DFT results

- ordered Ba$_{0.5}$Sr$_{0.5}$ZrO$_3$ in #25: rigid-ion Morse (force field) (remark: doubtful) E − E(I$\bar{4}$2m) -0.76 meV/atom